1. Cu2ZnSiSe2S2 (C2), Zn vacancy: r2SCAN with HSE06 band edges (remark: further charges may be stable) unpaired electron number in the q = -1 state 1, unpaired electron number in the q = -2 state 0.00
2. SiSeS (Cmmm), P_{Si} defect: r2SCAN+rVV10 with HSE06 band edges unpaired electron number in the q = +1 state 0.00, unpaired electron number in the q = 0 state 1, unpaired electron number in the q = -1 state 0.00
3. Ag2HgGeTe2S2 (C2), N_{Te} defect: r2SCAN+rVV10 with HSE06 band edges unpaired electron number in the q = 0 state 1, unpaired electron number in the q = -1 state 0.00
4. Al4GeO8 (C2/m), O_{i} defect: r2SCAN with HSE06 band edges unpaired electron number in the q = +1 state 1, unpaired electron number in the q = 0 state 0.00, unpaired electron number in the q = -1 state 1, unpaired electron number in the q = -2 state 0.00
5. SrGa2Si2O8 (P21/c), Al_{Si} defect, 4e site (0.06, 0.08, 0.74): r2SCAN with HSE06 band edges (remark: further charges may be stable) unpaired electron number in the q = 0 state 1, unpaired electron number in the q = -1 state 0.00
6. sillimanite (Al2SiO5), Ti_{Al} defect, on the 4c site with fractional coordinates (0.15, 0.25, 0.36): r2SCAN with HSE06 band edges unpaired electron number in the q = +1 state 0.00, unpaired electron number in the q = 0 state 1, unpaired electron number in the q = -1 state 0.00, unpaired electron number in the q = -2 state 1
7. cubic Y2O3 (Ia-3), Al on Y's site, site 8a at 0 0 0: r2SCAN with HSE06 band edges (remark: further charges may be stable) unpaired electron number in the q = +3 state 1, unpaired electron number in the q = +1 state 1, unpaired electron number in the q = 0 state 0.00
8. ZnTa2O6 (P42/mnm), interstitial Ta: r2SCAN with HSE06 band edges (remark: further charges may be stable) unpaired electron number in the q = +5 state 0.00, unpaired electron number in the q = +4 state 1
9. Be2PN3 (Cmc21), Si_{N} defect, crystallographic site 4a located at 0, 0.35, 0.86: r2SCAN with HSE06 band edges (remark: further charges may be stable) unpaired electron number in the q = +3 state 0.00, unpaired electron number in the q = +1 state 0.00, unpaired electron number in the q = 0 state 1, unpaired electron number in the q = -1 state 0.00
10. ZnBeTe2 (Pmn21), Te_{i} defect: r2SCAN+rVV10 with HSE06 band edges (remark: further charges may be stable) unpaired electron number in the q = +1 state 1, unpaired electron number in the q = 0 state 0.00, unpaired electron number in the q = -2 state 0.00
11. germanium nitride (Ge3N4) (P31c), V_{N} defect, on the 6c site with fractional coordinates (0.0, 0.68, 0.04): r2SCAN with HSE06 band edges (remark: further charges may be stable) unpaired electron number in the q = +1 state 0.00, unpaired electron number in the q = 0 state 1, unpaired electron number in the q = -1 state 0.00, unpaired electron number in the q = -2 state 1
12. AgZnInTe3 (Cm), V_{In} defect: r2SCAN+rVV10 with HSE06 band edges (remark: further charges may be stable) unpaired electron number in the q = -1 state 0.00, unpaired electron number in the q = -2 state 1, unpaired electron number in the q = -3 state 0.00
13. zinc-blende Ge0.5Si0.5, Ir_{Ge} defect: r2SCAN with HSE06 band edges unpaired electron number in the q = +1 state 0.00, unpaired electron number in the q = 0 state 1, unpaired electron number in the q = -1 state 0.00
14. RbHfF5 (Cmce), F vacancy, site 16g at 0.14 0.21 0.29: r2SCAN with HSE06 band edges unpaired electron number in the q = +1 state 0.00, unpaired electron number in the q = 0 state 1, unpaired electron number in the q = -1 state 0.00
15. ordered CdSe0.2S0.8 (R3m), S_{i} defect: r2SCAN+rVV10 with HSE06 band edges unpaired electron number in the q = +1 state 1, unpaired electron number in the q = 0 state 0.00
16. Ag2Cd3P10 (R3m), S_{P} defect, 9b site (0.18, 0.82, 0.24): r2SCAN with HSE06 band edges unpaired electron number in the q = +1 state 0.00, unpaired electron number in the q = 0 state 1, unpaired electron number in the q = -1 state 0.00
17. orthorhombic scandium tungstate, substitutional vanadium impurity at the Sc site: r2SCAN with HSE06 band edges unpaired electron number in the q = +2 state 0.00, unpaired electron number in the q = +1 state 1, unpaired electron number in the q = 0 state 2, unpaired electron number in the q = -1 state 3
18. ordered CdSe0.25S0.75 (Pmn21), Se_{i} defect: r2SCAN+rVV10 with HSE06 band edges unpaired electron number in the q = +2 state 0.00, unpaired electron number in the q = +1 state 1, unpaired electron number in the q = 0 state 0.00
19. tetragonal yttrium niobate (I41/a), Co_{Nb} defect: r2SCAN with HSE06 band edges (remark: further charges may be stable) unpaired electron number in the q = +3 state 3, unpaired electron number in the q = +2 state 0.00, unpaired electron number in the q = 0 state 4, unpaired electron number in the q = -1 state 5, unpaired electron number in the q = -2 state 4, unpaired electron number in the q = -3 state 3
20. K2SrP4O12 (I-4), N_{O} defect, 8g site at (0.05, 0.8, 0.57): r2SCAN with HSE06 band edges unpaired electron number in the q = +1 state 0.00, unpaired electron number in the q = 0 state 1, unpaired electron number in the q = -1 state 0.00
21. LaHPo (P-6m2), La vacancy: r2SCAN with HSE06 band edges unpaired electron number in the q = +2 state 1, unpaired electron number in the q = +1 state 0.00, unpaired electron number in the q = -1 state 0.00, unpaired electron number in the q = -3 state 0.00
22. wolframite-type indium vanadate (P2/c), Mo_{V} defect: r2SCAN with HSE06 band edges (remark: further charges may be stable) unpaired electron number in the q = +1 state 0.00, unpaired electron number in the q = 0 state 1
23. Ba(AsF6)F (P-1), K_{Ba} defect: r2SCAN with HSE06 band edges unpaired electron number in the q = +1 state 0.00, unpaired electron number in the q = 0 state 1, unpaired electron number in the q = -1 state 0.00
24. ordered PbZr0.5Ti0.5O3 (P4mm), Al_{Zr} defect: r2SCAN with HSE06 band edges unpaired electron number in the q = +1 state 0.00, unpaired electron number in the q = 0 state 1, unpaired electron number in the q = -1 state 0.00